Compound; Symmetry; Method; States at the Fermi level [per eV per atom]
Ba₄N₂F; R-3m; r2SCAN+rVV10; 0.33